crystal; case; functional; remark; activation energy (Ea) relative to the adsorbed reactant state [eV]
the reaction acac* → CH3C(O)CHC(CH2)O* + H* on Ru(0001); acac: acetylacetonate; r2SCAN+rVV10//rev-vdW-DF2; the same calculation in rev-vdW-DF2 missed its lab check; 0.12